Computed values

MnGa2S2O2 in C2 / M05-2X (remark: not the ground state) / largest spin moment on one atom: 4.553 μB